Simulation summary

| Formula | Space group | Case | Functional | Remark | Result |
|---|---|---|---|---|---|
| MgLi | P-6m2 | - | GGA-PBEsol | - | volume 21 Å^3/atom |
| In4CdP4Se | R3m | - | r²SCAN+D3(BJ)-ATM | - | ΔEf -0.4 eV atom⁻¹ |
| VZr4HfN6 | P3m1 | - | HSE | not the ground state; doubtful | N(E) within ~0.4 eV of EF 0.359 states/eV per atom |
| Ag2TeI4 | I4/m | -1.6% biaxial strain in the (100) plane | r²SCAN+D3(BJ)-ATM | - | total energy per atom referenced to zero strain 1.950 meV/atom; average in-plane stress (tensile positive) -0.549 GPa |